## film of cubic GaAs(110) on cubic GaP(110)
HSE06 hybrid DFT results
remark: this method missed its lab check
conduction band offset (GaAs relative to GaP): -0.30 eV

## film of tetragonal CuGaSe2(110) on cubic AlAs(110)
r2SCAN+rVV10 results
remark: this method missed its lab check
conduction band offset (CuGaSe2 relative to AlAs): -0.59 eV